First-principles data

Task: estimate the HSE06 hybrid DFT result for K4CdSF4 in I4/mmm.
Answer: theoretical Eg^dir 2.40 eV and theoretical band gap in the presence of spin-orbit coupling 0.97 eV

Task: estimate the r2SCAN meta-GGA result for Ac2PdSiO6 in P21/c.
Answer: E_f -2.96 eV atom⁻¹

Q: What does r2SCAN meta-GGA give for Ca₃Sb in Pnma?
A: The largest atom-resolved magnetic moment is 0.10 Bohr magnetons, the magnetisation μ0M is 0.08 T and the magnitude of the spin polarisation of the Fermi-level density of states is 94 %.

Q: What does r²SCAN+U give for FeSbO₄ in Pnc2?
A: The average volume per atom is 10.9 Å³/atom.

Q: What does r²SCAN+rVV10 give for AgBi₃ in Im3̄m?
A: The average volume per atom is 29.8 Å³/atom.

Q: What does r2SCAN meta-GGA give for the (111) surface of Fr3ScF6 in Fm-3m (remark: may be polar)?
A: The surface energy per unit area is 0.52 J/m².

Task: estimate the r2SCAN meta-GGA result for BaCoTe₃ in P4mm.
Answer: largest atom-resolved magnetic moment 1.73 Bohr magnetons, magnetisation μ0M 0.00 T, magnitude of the spin polarisation of the Fermi-level density of states 0.00 % and energy change from FM to the most stable non-FM ordering -102 meV per magnetic atom

Task: estimate the r²SCAN+U+rVV10 result for Co₃O₂(TeO₃) in P1̄.
Answer: average volume per atom 11.7 Å³/atom

Q: What does r²SCAN+rVV10 give for FeAlSb in P4/nmm?
A: The magnetization M is 0.00 μ_B/atom.

Q: What does r²SCAN+rVV10 give for Mn₃HTe₂Br in P222₁?
A: The ρ_calc is 4.98 g cm⁻³, the energy above the convex hull of competing phases is 94 meV atom⁻¹ and the cohesive energy is 3.25 eV atom⁻¹.

Q: What does r²SCAN+rVV10 give for Zn₄InP₅ in Pm (treated as non-magnetic)?
A: The E_f is -0.26 eV atom⁻¹.

Task: estimate the r²SCAN+rVV10 result for Cu₂Sn₂O₅ in P1̄.
Answer: E_f -1.31 eV atom⁻¹

Task: estimate the r2SCAN meta-GGA result for BaCu₄O₅ in I4/mmm.
Answer: E_f -0.97 eV atom⁻¹

Q: What does r2SCAN meta-GGA give for the (010) surface of BeCN2 in Pc?
A: The surface energy per unit area is 1.93 J/m².

Q: What does r2SCAN meta-GGA give for Sr₃SnOSe₄ in Cmcm?
A: The E_f is -1.78 eV atom⁻¹.

Q: What does r2SCAN meta-GGA give for Cs3AgTe in P4/nmm?
A: The average volume per atom is 53.8 Å³/atom.